Computed values

Crystal	Space group	Theory	Electronic density of states near the Fermi level (within about 0.2 eV) [states/eV per atom]
Hf1 Pt1 Te4	#10	r2SCAN+rVV10	0.267